Simulation summary

1. hydroxylated α-Al2O3(0001), with 15.3 bridging OH per nm², band of the Hf-O stretch of O bonded to C and Hf (one mode per cell) at the reacting site after the step O-H* + Hf(MeCp)2Me(OMe) → O-Hf(MeCp)2(OMe)* + CH4, 1.4 nm² cell: rev-vdW-DF2 (remark: such values missed their lab check in r2SCAN+rVV10; the product may have lower forms; less sure, as it couples to atoms that were held) wave number (harmonic) 404 cm-1
2. wurtzite gallium mononitride (P6_3mc, no. 186), Mg substitutional on Ga paired with a Sc substitutional on Ga (MgGa–ScGa), charge -1, Cs symmetry, local vibrational mode: the 3rd highest of 3, in a phonon gap: r2SCAN (remark: its lab check passed, but had no case like this) wave number within the harmonic approximation 369 cm-1, ω_harm (²⁶Mg substituted for ²⁴Mg at the defect Mg) 364 cm-1
3. monoclinic zirconium(IV) oxide, C substitutional on O paired with a Mg substitutional on Zr (CO–MgZr), charge +4, at a 3-fold site of O, C1 symmetry, local vibrational mode: the 2nd highest of 3: r2SCAN (remark: its lab check passed, but had no case like this) wave number within the harmonic approximation 1444 cm-1, harmonic LVM frequency (defect carbon as ¹³C instead of ¹²C) 1404 cm-1
4. monoclinic hafnium(IV) oxide (P2_1/c, no. 14), C substitutional on O paired with a Sn substitutional on Hf (CO–SnHf), charge +4, at a 3-fold site of O, C1 symmetry, local vibrational mode: the 3rd highest of 3, mostly of atoms other than the defect's C: RPBE at r2SCAN's lattice (remark: its lab check passed, but had no case like this) wave number within the harmonic approximation 1055 cm-1
5. alpha-cristobalite SiO2 (101) surface carrying 4.9 × 10¹⁴ single silanols/cm², band of the Si-O stretch of OH bonded to Si (mixed with the bend of OH bonded to Si; motion of the slab's own bonds; 4 modes per cell) at the reacting site before the step O-H* + Hf(NEtMe)4 → O-Hf(NEtMe)3* + HNEtMe, 1.6 nm² cell: r2SCAN+rVV10 (remark: such values missed their lab check in r2SCAN+rVV10) intensity-weighted mean harmonic frequency 915 cm-1, ω_harm (D in place of H) 868 cm-1
6. diamond cubic elemental silicon, N at a substitutional site paired with Sn at a substitutional site (NSi–SnSi), charge -1, Cs but nearly C3v symmetry, local vibrational mode: the highest of 2: RPBE at r2SCAN's lattice vibrational wavenumber in the harmonic approximation using a cell with 64 sites and a single k point 646 cm-1
7. H-passivated Si0.5Ge0.5(100)-2×1 surface with one H atom per dimer atom, band of the Ge-H stretch of GeH bonded to three Si (one mode per cell) at the reacting site before the step Si-H* + MoO2Cl2 → Si-MoO2Cl* + HCl, 1.2 nm² cell: rev-vdW-DF2 (remark: one random arrangement of the alloy) wave number (harmonic) 1980 cm-1
8. 4H-carborundum, Si-on-C antisite paired with a C interstitial (Si_C–C_i), 4H polytype, charge 0, C1 symmetry, local vibrational mode: the highest of 3, mainly a stretch of C-C: PBEsol at r2SCAN's lattice wave number within the harmonic approximation 1243 cm-1
9. amorphous Si3N4 surface carrying 4.3 × 10¹⁴ NH2/cm² and 4.3 × 10¹⁴ NH/cm², band of the symmetric N-H stretch of weakly hydrogen-bonded NH2 bonded to Si (one mode per cell), 1.2 nm² cell: r2SCAN+rVV10 (remark: such values missed their lab check in r2SCAN+rVV10; one small patch, and a learned potential made the glass) wave number (harmonic) 3444 cm-1, ω_harm (D in place of H) 2492 cm-1
10. pristine Ru(0001) slab, band of the Ru-C stretch of CH bonded to two C and Ru (mixed with the skeletal bend at CH bonded to two C and Ru; the higher in wavenumber of 2 such; one mode per cell) at the reacting site after the step aniline → NHPh* + H* (aniline dissociates at a bond to H), 1.0 nm² cell: PBEsol (remark: such values missed their lab check in r2SCAN+rVV10; the product may have lower forms) wave number (harmonic) 534 cm-1
11. NH2/H-terminated AlN(10-10) (one NH2 on each surface Al, one H on each surface N), band of the symmetric N-H stretch of hydrogen-bonded NH2 bonded to Al (one mode per cell) at the reacting site after the step N-H* + Hf(NMe2)4 → N-Hf(NMe2)3* + HNMe2, 0.9 nm² cell: rev-vdW-DF2 (remark: the product may have lower forms) wave number (harmonic) 3316 cm-1
12. wurtzite ZnO (P63mc), Cu on Zn's site next to interstitial H, charge +1, Cs symmetry, local vibrational mode: the 3rd highest of 4, a bend or wag of H across its bond to O: r2SCAN wave number within the harmonic approximation 668 cm-1, ¹⁸O-labelled mode wavenumber in the harmonic approximation (label replacing one ¹⁶O at 0.97 Å from the H of the defect) 664 cm-1